MoIr3 in Pm-3m, no. 221; MS2; average DOS within approximately ±0.2 eV of the Fermi level 0.759 states/eV per atom; mean carrier speed at the Fermi energy 4.730 10⁵ m/s
Ni3Ag3Al2 in Pmm2, no. 25, +2% biaxial strain parallel to (001); r²SCAN; average DOS within approximately ±0.2 eV of the Fermi level 0.544 states/eV per atom
FePt2Ni in P4/mmm, no. 123; WC; average DOS within approximately ±0.2 eV of the Fermi level 0.853 states/eV per atom; mean carrier speed at the Fermi energy 3.538 10⁵ m/s; spin polarisation in the vicinity of the Fermi level -52.68 %; maximum local spin moment 3.123 μ_B
Heusler MnCo2Si in Fm-3m, at 2.5 GPa; r²SCAN; average DOS within approximately ±0.2 eV of the Fermi level 0.272 states/eV per atom; mean carrier speed at the Fermi energy 5.811 10⁵ m/s; spin polarisation in the vicinity of the Fermi level 99.85 %; maximum local spin moment 3.038 μ_B [measured: MnCo2Si (L21, Fm-3m) at ambient pressure: ordered moment 3.6 μB (for Mn)]